First-principles data

Crystal & Symmetry & Functional & Result \\
\hline
C$_{26}$H$_{18}$Cl$_6$FeN$_{10}$S$_2$ & P$\bar{1}$ & r²SCAN+rVV10 & average Bader volume of Fe 8.1 Å^3; average Bader volume of C 9.9 Å^3; average Bader volume of N 12.5 Å^3; average Bader volume of H 5.9 Å^3; average Bader volume of S 32.1 Å^3; average Bader volume of Cl 28.9 Å^3 \\
Ti$_3$FeRh$_4$ & C2/m & DFT (r2SCAN) & average Bader volume of Ti 9.2 Å^3; average Bader volume of Fe 11.8 Å^3; average Bader volume of Rh 18.7 Å^3 \\
Mg$_6$In$_5$Sb & P2/m & DFT (r2SCAN) & average Bader volume of Mg 8.2 Å^3; average Bader volume of In 37.0 Å^3; average Bader volume of Sb 41.4 Å^3 \\
CuAu-ordered InGaP$_2$ & P$\bar{4}$m2 & DFT (r2SCAN) & average Bader volume of In 20.9 Å^3; average Bader volume of Ga 15.3 Å^3; average Bader volume of P 27.7 Å^3 \\
BaZnBiAs & I4/mmm & r²SCAN+rVV10 & average Bader volume of Ba 28.1 Å^3; average Bader volume of Zn 15.3 Å^3; average Bader volume of Bi 37.6 Å^3; average Bader volume of As 31.4 Å^3 \\
La2Co15Al2 & R-3m & DFT (r2SCAN) & average Bader volume of La 19.2 Å^3; average Bader volume of Co 13.4 Å^3; average Bader volume of Al 7.4 Å^3 \\
NiMnCl$_4$ & P2/m & r²SCAN+U+rVV10 & average Bader volume of Ni 10.2 Å^3; average Bader volume of Mn 11.0 Å^3; average Bader volume of Cl 26.7 Å^3 \\
TlV$_5$Se$_8$ & Cm & DFT (r2SCAN) & average Bader volume of Tl 29.1 Å^3; average Bader volume of V 10.6 Å^3; average Bader volume of Se 27.0 Å^3 \\
MnNi$_2$Pt$_9$ & P4/mmm & DFT (r2SCAN) & average Bader volume of Mn 9.4 Å^3; average Bader volume of Ni 9.9 Å^3; average Bader volume of Pt 16.1 Å^3 \\
Mg$_2$Pd$_3$In & P$\bar{3}$m1 & DFT (r2SCAN) & average Bader volume of Mg 5.6 Å^3; average Bader volume of Pd 23.2 Å^3; average Bader volume of In 17.1 Å^3 \\
NpHfN$_2$Te & P2$_1$/m & DFT (r2SCAN) & average Bader volume of Np 19.0 Å^3; average Bader volume of Hf 12.6 Å^3; average Bader volume of N 13.4 Å^3; average Bader volume of Te 39.3 Å^3 \\
Tl$_2$Ni(H$_2$P$_2$O$_7$)$_2$·2H$_2$O & P$\bar{1}$ & r²SCAN+U+rVV10 & average Bader volume of Tl 29.1 Å^3; average Bader volume of Ni 8.7 Å^3; average Bader volume of H 1.4 Å^3; average Bader volume of P 2.9 Å^3; average Bader volume of O 16.0 Å^3 \\
YNb3(PO4)6 & R3 & DFT (r2SCAN) & average Bader volume of Y 12.4 Å^3; average Bader volume of Nb 8.9 Å^3; average Bader volume of P 2.8 Å^3; average Bader volume of O 16.8 Å^3 \\
Rb$_2$CdPuO$_6$ & Fm$\bar{3}$m & DFT (r2SCAN) & average Bader volume of Rb 21.9 Å^3; average Bader volume of Cd 14.1 Å^3; average Bader volume of Pu 12.5 Å^3; average Bader volume of O 14.0 Å^3 \\
ZnAlF$_5$ & Immm & DFT (r2SCAN) & average Bader volume of Zn 9.2 Å^3; average Bader volume of Al 3.0 Å^3; average Bader volume of F 13.7 Å^3 \\
Rh$_3$PdPt$_{12}$ & P4/mmm & DFT (r2SCAN) & average Bader volume of Rh 13.4 Å^3; average Bader volume of Pd 13.6 Å^3; average Bader volume of Pt 15.6 Å^3 \\
BaIrZn$_3$ & P4/nmm & DFT (r2SCAN) & average Bader volume of Ba 27.8 Å^3; average Bader volume of Ir 26.7 Å^3; average Bader volume of Zn 20.3 Å^3 \\
V2O2F3 & Cc & r²SCAN+U & average Bader volume of V 7.4 Å^3; average Bader volume of O 12.9 Å^3; average Bader volume of F 13.5 Å^3 \\
MgPd$_4$Bi & C2/m & DFT (r2SCAN) & average Bader volume of Mg 5.5 Å^3; average Bader volume of Pd 18.7 Å^3; average Bader volume of Bi 20.7 Å^3 \\
RbAgSrCl$_4$ & P2$_1$/m & r²SCAN+rVV10 & average Bader volume of Rb 28.7 Å^3; average Bader volume of Ag 21.7 Å^3; average Bader volume of Sr 19.0 Å^3; average Bader volume of Cl 32.8 Å^3 \\
KLiCeBr$_5$ & C2/c & r²SCAN+U & average Bader volume of K 23.9 Å^3; average Bader volume of Li 4.0 Å^3; average Bader volume of Ce 21.1 Å^3; average Bader volume of Br 45.6 Å^3 \\
NiGe & P6$_3$/mmc & DFT (r2SCAN) & average Bader volume of Ni 12.1 Å^3; average Bader volume of Ge 15.4 Å^3 \\
Pt$_3$SnBi$_5$ & P2/m & r²SCAN+rVV10 & average Bader volume of Pt 24.4 Å^3; average Bader volume of Sn 23.1 Å^3; average Bader volume of Bi 27.2 Å^3 \\
Y$_6$RhPt$_5$ & Immm & DFT (r2SCAN) & average Bader volume of Y 14.4 Å^3; average Bader volume of Rh 25.5 Å^3; average Bader volume of Pt 27.9 Å^3 \\